Computed values

- hydroxyl-terminated monoclinic HfO2(-111) with 2.3 terminal and 2.3 bridged OH per nm², loss peak (mostly the O-H stretch of hydrogen-bonded OH bonded to two Hf) in the infrared difference spectrum (after less before, reacting groups only, field normal to the surface, 20 cm-1 line width) of the step OH* + CF3COOH → O2CCF3* + H2O, simulation cell of 1.3 nm²: r²SCAN+rVV10 (remark: not checked against measurements; the product may have lower forms) infrared intensity lost (per cell, as that of one line of the same height) 38 km/mol
- SiHF(ads) → SiH(ads) + F(ads) on Si-terminated NiSi2(111): RPBE//rev-vdW-DF2 activation barrier from the adsorbed reactant 0.75 eV
- ordered Hf0.5Zr0.5O2 (Pc, #7), N at an interstitial site (N_i), ferroelectric orthorhombic phase with alternating (001) planes of Hf and Zr, q = +1: DFT-r2SCAN Bader charge of O (one atom 1.4 Å from the defect's centre) -0.88 e, Bader charge of O (one atom 1.5 Å from the defect's centre) -0.95 e, Bader charge of Zr (one atom 2.1 Å from the defect's centre) 2.57 e, Bader charge of Hf (one atom 2.2 Å from the defect's centre) 2.62 e, Bader charge of O (one atom 2.4 Å from the defect's centre) -1.30 e, Bader charge of O (one atom 2.6 Å from the defect's centre) -1.33 e
- wurtzite GaN with Sc on 50% of the cation sites, (0001) film at -3% biaxial strain, one quasi-random Ga24Sc24N48 cell, single domain: DFT-PBEsol (remark: not checked against measurements) elastic constant C11 268 GPa, elastic constant C12 154 GPa, elastic constant C13 133 GPa, elastic constant C33 223 GPa, elastic constant C44 57 GPa
- silicon, Ge-vacancy complex (VSi–GeSi), charge -1, spin 3/2, about C3v symmetry, nucleus: Si with 4 Si at 2.36 to 2.37 Å, 2.36 Å from the atom with the most spin, mean of 6 alike: DFT-HSE06 (remark: the ground state is unsure) net spin on the atom (in its Voronoi cell) 0.041 electrons, net s spin on the atom (in its PAW sphere) 0.001 electrons, net p spin on the atom (in its PAW sphere) 0.009 electrons, net d spin on the atom (in its PAW sphere) 0.004 electrons
- isolated neutral Sn–Xe atom pair, lowest electronic state found, positive when Xe carries the partial positive charge: scalar-relativistic r²SCAN dipole moment (2.4 Å apart) 3.47 D, dipole moment (2.6 Å apart) 2.98 D, dipole moment (2.8 Å apart) 2.51 D, dipole moment (3 Å apart) 2.06 D, dipole moment (3.25 Å apart) 1.56 D
- amorphous indium gallium oxide with an atomic In:Ga ratio of 3:1, O atom (bonded to 2 In and 1 Ga at 1.83 to 2.18 Å), defect-free quenched configuration #3: r²SCAN with semicore states (remark: such values missed their lab check; a learned potential made the glass) quadrupole coupling C_Q of ¹⁷O 6.22 MHz
- P substituting for Ti at the (011) twin boundary in C54 TiSi2, one solute atom per 1.13 nm², with a the shortest axis and c the longest: RPBE (remark: not checked against measurements) segregation energy from a substitutional site in bulk TiSi2 (negative if bound) (most stable site) -0.75 eV